Computed values

Compound	Symmetry	Functional	Result
Bi2(SeO4)(TeO3)2	C2/c, No. 15	r2SCAN	rms displacement u_rms of Se along [100] at T = 298 K 0.103 Å; b-axis RMS displacement of Se at 298 K 0.115 Å; Se c-axis RMS displacement at 298 K 0.105 Å; rms displacement u_rms of O along [100] at T = 298 K 0.147 Å; b-axis RMS displacement of O at 298 K 0.155 Å; O c-axis RMS displacement at 298 K 0.138 Å
MnPO4	C2/c	r²SCAN+U	rms displacement u_rms of Mn along [100] at T = 298 K 0.079 Å; b-axis RMS displacement of Mn at 298 K 0.064 Å; Mn c-axis RMS displacement at 298 K 0.072 Å; rms displacement u_rms of P along [100] at T = 298 K 0.061 Å; b-axis RMS displacement of P at 298 K 0.057 Å; P c-axis RMS displacement at 298 K 0.070 Å
Ru	P63/mmc, No. 194	r2SCAN	Ru c-axis RMS displacement at 298 K 0.056 Å; square root of the mean-square displacement (MSD) of Ru along an axis normal to c at 298 K 0.055 Å
syngenite K2Ca(SO4)2·H2O	-	r2SCAN	rms displacement u_rms of O along [100] at T = 298 K 0.135 Å; b-axis RMS displacement of O at 298 K 0.134 Å; O c-axis RMS displacement at 298 K 0.136 Å
SrPd2P2	I4/mmm	r2SCAN	Sr c-axis RMS displacement at 298 K 0.080 Å; square root of the mean-square displacement (MSD) of Sr along an axis normal to c at 298 K 0.083 Å; Pd c-axis RMS displacement at 298 K 0.095 Å; square root of the mean-square displacement (MSD) of Pd along an axis normal to c at 298 K 0.115 Å; P c-axis RMS displacement at 298 K 0.079 Å; square root of the mean-square displacement (MSD) of P along an axis normal to c at 298 K 0.083 Å
MgFe2SnO6	R3	r²SCAN+U	O c-axis RMS displacement at 298 K 0.074 Å; square root of the mean-square displacement (MSD) of O along an axis normal to c at 298 K 0.068 Å
Na6CdO4	P42/nmc	r2SCAN	Na c-axis RMS displacement at 298 K 0.106 Å; square root of the mean-square displacement (MSD) of Na along an axis normal to c at 298 K 0.110 Å; Cd c-axis RMS displacement at 298 K 0.103 Å; square root of the mean-square displacement (MSD) of Cd along an axis normal to c at 298 K 0.085 Å; O c-axis RMS displacement at 298 K 0.095 Å; square root of the mean-square displacement (MSD) of O along an axis normal to c at 298 K 0.094 Å
Mg2FeO4	Cmmm, No. 65	r²SCAN+U	rms displacement u_rms of Mg along [100] at T = 298 K 0.074 Å; b-axis RMS displacement of Mg at 298 K 0.073 Å; Mg c-axis RMS displacement at 298 K 0.064 Å; rms displacement u_rms of Fe along [100] at T = 298 K 0.057 Å; b-axis RMS displacement of Fe at 298 K 0.051 Å; Fe c-axis RMS displacement at 298 K 0.048 Å